We ran HSE06 on Sr₃Ga₃Ge₂SbO₁₄ in P321 (-1.5% biaxial strain in the (0001) plane) and found that its calculated energy gap is 5.13 eV. When Mg2SnO4 in Pbam (on the lattice of Cd2SnO4) is calculated with DD-r²SCANH, the calculated energy gap is 5.01 eV. When Ti₅S₂Se₆Te₂ in P3m1 is calculated with HSE06, the calculated energy gap is 0.00 eV. When Ag₂BaSrSb₂ in P4̄m2 is calculated with DD-r²SCANH, the calculated energy gap is 1.28 eV. When BeHg₂Zn₂Se₅ in I4̄m2 (+2.4% uniaxial strain along [100]) is calculated with rev-vdW-DF2, the calculated energy gap is 0.27 eV. When TiSi₂C₃ in P3m1 (at 5 GPa) is calculated with LDA, the calculated energy gap is 1.18 eV. When fluorite-type nickel disilicide (+0.75% biaxial strain in the (110) plane) is calculated with HSE06, the calculated energy gap is 0.00 eV. When Sc₂Hf₂O₇ in C2/m is calculated with TM, the calculated energy gap is 4.38 eV. When La₃SbTe₂ in Immm is calculated with HISS+SOC, the calculated energy gap is 0.00 eV. When Ti₃CN₂ in Immm is calculated with HSE12s, the calculated energy gap is 0.00 eV. We ran r²SCAN0 on ordered Sn₀.₁Ge₀.₃Si₀.₆ in R3m (+2.4% biaxial strain in the (0001) plane) and found that its calculated energy gap is 1.42 eV. When La₄Lu₂O₉ in P3m1 is calculated with r²SCANh, the calculated energy gap is 5.09 eV. When RbInSnBr₆ in P312 is calculated with r²SCAN+SOC, the calculated energy gap is 2.30 eV. We ran HISS on TaVAsP in Imm2 and found that its calculated energy gap is 0.00 eV. We ran HSE06 on HfZr₂SiC₄ in P3m1 (+1.5% biaxial strain in the (11-20) plane) and found that its calculated energy gap is 1.28 eV. When Sc₂Ti₄O₁₁ in C2/m is calculated with HSE06, the calculated energy gap is 4.21 eV. When Sc₄IrPd₃ in P4/mmm is calculated with WC, the calculated energy gap is 0.00 eV. When Ba₄SnGeSeS₇ in P1 is calculated with r2SCAN, the calculated energy gap is 2.60 eV. When MgCd₂HgS₄ in Pm (+1.2% uniaxial strain along [001]) is calculated with DD-RSH-CAM, the calculated energy gap is 2.66 eV. When Ba₃Si₅ in P6̄2m (on the lattice of Sr3Si5) is calculated with HSE06, the calculated energy gap is 0.00 eV. When ordered Pt₃Si₀.₅Ge₁.₅ in C2/m (+1.6% uniaxial strain along [100], other dimensions held) is calculated with HSE06, the calculated energy gap is 0.00 eV. When TaRh5 in Cmmm is calculated with r²SCAN+rVV10, the calculated energy gap is 0.00 eV. When ScGa₂N₃ in Imm2 is calculated with DSH, the calculated energy gap is 4.05 eV. We ran r²SCAN+rVV10 on CuIr₂ in P3̄m1 and found that its calculated energy gap is 0.00 eV. When FrNa2AsS4 in I-42m (+0.75% biaxial strain in the (100) plane) is calculated with r²SCANh, the calculated energy gap is 3.16 eV. We ran HISS on OsSi₄P₄ in P1 (+3% uniaxial strain along [010], other dimensions held) and found that its calculated energy gap is 2.46 eV. When Pt₃Ni₂Au in P4/mmm (at 7.5 GPa) is calculated with PBEsol+SOC, the calculated energy gap is 0.00 eV. We ran EV93 on θ-manganese mononitride (+3% uniaxial strain along [110]) and found that its calculated energy gap is 0.00 eV. We ran HSE06 on Ba3VSe5 in I4/mcm and found that its calculated energy gap is 1.16 eV. We ran HSE12 on ordered Mg₀.₅Zn₀.₅ in Cmmm and found that its calculated energy gap is 0.00 eV. Experimentally, Mg0.5Zn0.5 (oP4 (AuCd type), Pmma) has a band gap of 0 eV (a metal, no gap). We ran HSE06 on inverse spinel magnesium gallium oxide in Imma and found that its calculated energy gap is 4.57 eV. When MgHf₂Au₃ in P4/mmm (at 5 GPa) is calculated with HSE06, the calculated energy gap is 0.00 eV.